With r²SCAN, we obtain for Ti substituting for Al at the coincidence interface of Al-terminated θ-CuAl2(001) with Ti(0001) (preferred site, one solute per 1.08 nm², interface cell of 3:15 surface cells, relative rotation 15°, strain applied to Ti 0.1% and -3.6%) (remark: an idealized interface, with no sites tried inside the Ti; the partner has distorted; the host has moments that may be an artifact; the interface was relaxed in a higher electronic state) a shortest Ti-Cu distance from the solute of 2.56 Å, a shortest Ti-Al distance from the solute of 2.80 Å, a Hirshfeld magnetic moment of the Ti solute of 0.02 μB and a Voronoi volume of the Ti solute of 15.8 Å³.